RhCl on N-precovered Rh(111) (6.0 N/nm²), 1.01 nm² of surface per periodic cell / optB88-vdW//rev-vdW-DF2 (remark: the same calculation in rev-vdW-DF2 missed its lab check on clean surfaces; the layer has a lower arrangement that the search missed) / formation energy (against Rh(s), HCl(g) and H2(g)): 0.04 eV / change in adsorption energy from the clean surface (positive if weaker): -0.08 eV
Ru vacancy on the (10-11) surface of hcp Ru, lowest-energy termination, no surface reconstruction / RPBE (remark: not checked against measurements) / formation energy (against the bulk): 1.14 eV
CHCHC_ads on cobalt (0001) / rev-vdW-DF2 (remark: this method missed its lab check) / formation energy (against CH4(g) and H2(g)): 3.45 eV
Mo(CO)2 on N-precovered Mo(321) (10.8 N/nm²), 1.11 nm² of surface per periodic cell / rev-vdW-DF2 (remark: this method missed its lab check on clean surfaces; the surface itself rearranges; the layer rearranges into a higher form than its reference, and a lower one may exist; the layer has a lower arrangement that the search missed; the search may have missed a lower arrangement of the layer) / formation energy (against Mo(s), CH4(g), H2O(g) and H2(g)): 2.44 eV / change in adsorption energy from the clean surface (positive if weaker): 1.35 eV
H interstitial in amorphous In-Ga-Zn-O (In:Ga:Zn = 3:2:1), mean over sites, Fermi level at the conduction band minimum, against ½H2 / HISS (remark: a learned potential made the glass; not checked against measurements) / formation energy (charge +1): -0.49 eV / formation energy (charge -1, counting only the hydride at -1): 0.85 eV
cyclo[CH2CH2CH2CH2CH2CH] adsorbed on MoSi2(112), tetragonal polymorph, Si-terminated / RPBE//rev-vdW-DF2 (remark: the same calculation in rev-vdW-DF2 missed its lab check) / formation energy (against CH4(g) and H2(g)): 4.92 eV
SiClN(C(CH3)(NCH3))(CH3) adsorbed on Ni/Si-terminated NiSi(010) (axes b < a < c) / RPBE//rev-vdW-DF2 (remark: the same calculation in rev-vdW-DF2 missed its lab check; some starts fell apart, so it may be short-lived) / formation energy (against CH4(g), NH3(g), SiH4(g), HCl(g) and H2(g)): 3.76 eV
O-site N in amorphous In-Ga mixed oxide ([In]:[Ga] = 2:1), at an O site originally bonded to Ga at 1.85 Å, In at 2.17 Å, In at 2.18 Å, Ga at 2.23 Å, Fermi level at the conduction band minimum, against ½N2 and ½O2 / HISS (remark: a learned potential made the glass; not checked against measurements, and a related check on crystals missed; one site in one model) / formation energy (charge +1): 5.84 eV / formation energy (charge -1): 3.73 eV
atomic H adsorbed on Si-terminated CoSi2(111) precovered with 7.2 I per nm², 1.12 nm² cell / r2SCAN+rVV10//rev-vdW-DF2 (remark: the same calculation in rev-vdW-DF2 missed its lab check on clean surfaces) / formation energy (against H2(g)): -0.17 eV / change in adsorption energy from the clean surface (positive if weaker): 0.33 eV
amorphous indium gallium oxide (In:Ga = 3:1) with self-trapped holes forming a peroxide defect of charge +2, averaged over sites at the valence band maximum, Fermi level at the CBM, relative to the defect-free film / HISS (remark: a learned potential made the glass; not checked against measurements, and a related check on crystals missed) / formation energy (charge +2): 3.19 eV
CCHCH(C)O adsorbed on Ir(211) / RPBE//rev-vdW-DF2 (remark: the same calculation in rev-vdW-DF2 missed its lab check) / formation energy (against CH4(g), H2O(g) and H2(g)): 6.52 eV
CCHC adsorbed on Ni(111) / RPBE//rev-vdW-DF2 (remark: the same calculation in rev-vdW-DF2 missed its lab check) / formation energy (against CH4(g) and H2(g)): 5.37 eV